Bi₂SSe₂ (R3m, #160), freestanding sheet, 3 ML by r2SCAN+D3(BJ) (remark: doubtful) → E_vac − E_CBM 5.9 eV